| Crystal | Method | Remark | Activation barrier from the adsorbed reactant [eV] |
|---|---|---|---|
| CCOH* dissociation to CCO* + H* at the (211) surface of iridium | rev-vdW-DF2 | this method missed its lab check | 1.16 |
| the reaction (Cp)* → cyclo[CCHCHCHCH]* + H* on Ru(10-15) | r²SCAN+rVV10//rev-vdW-DF2 | the same calculation in rev-vdW-DF2 missed its lab check | 0.29 |